First-principles data

With r2SCAN+rVV10//rev-vdW-DF2, we obtain for SiH on CoSi(100) with mixed Co/Si termination (lateral cell area: 1.17 nm²) (remark: not checked against measurements; a forced packing, past saturation; the slab's lower magnetic state isn't used) a mean reaction energy per adsorbate for forming the adlayer from SiH4(g) and H2(g), at 15.4 nm⁻² of -0.16 eV. With r2SCAN+rVV10, we obtain for a rutile TiO2 supercell (8 formula units) with 1 P substituting for Ti and 1 N for O (most stable configuration found, cell and ions fully relaxed, P1 symmetry, ideal rutile axes (a ≤ b)) (remark: not checked against measurements) an a of 4.583 Å, a length of lattice vector b of 4.666 Å, a unit cell parameter c of 2.931 Å, a V_f.u. of 31.31 Å3 and a max(abs(α − 90°), abs(β − 90°), abs(γ − 90°)) of 1.9 deg. Calculations on the reaction CH3C(CH3)N* + O* → CH3C(CH2)N* + OH* on the Mo(321) surface with optB88-vdW//rev-vdW-DF2 (remark: the same calculation in rev-vdW-DF2 missed its lab check) yield an E_TS − E_IS, with the reactants adsorbed separately as the initial state of 1.26 eV. With transition-state theory on r2SCAN+rVV10, we obtain for the reaction [C5H13O2Si]* + Mo(PhEt)2 → [C5H13O2Si]Mo(PhEt)* + PhEt (Mo(PhEt)2 = bis(ethylbenzene)molybdenum) at a full inhibitor layer of trimethoxy(propyl)silane (bound by Si(nPr)(OMe)3 + H* → SiC5H13O2* + CH4O; 2.8 per nm²), less one molecule per cell, on amorphous SiO2 with 4.1 OH per nm² (1.45 nm² cell, gas at 10 Pa) (remark: not checked against measurements; from a constrained structure, not a true saddle; one patch of a glass that a learned potential made; the constraint may raise the top; the slab has a lower form; with estimated vibrations) a log10 A (s⁻¹), reaction from the adsorbed state, 250 °C of 12.7 and a log10 of the rate constant from the adsorbed state in s⁻¹ at 250 °C of -14.5.